Pb3S2Te (space group #15) / r2SCANh / theoretical band gap 1.2 eV